LAK on r2SCAN geometries predicts that an O atom (bonded to 2 In and 2 Zn at 2.00 to 2.18 Å) in amorphous InGaZnO<sub>4</sub> generated with a cooling rate of 270 K/ps (pristine, quenched model 5) (remark: such values missed their lab check; a learned potential made the glass) has a ¹⁷O C_Q of 1.65 MHz.